Within HSE, monoclinic Si4PN3 (C2/m, No. 12) is found to have a mean nearest-neighbour (NN) distance of nitrogen for a coordination number of 3 of 1.786 angstrom and a mean nearest-neighbour (NN) distance of phosphorus for a coordination number of 3 of 2.103 angstrom.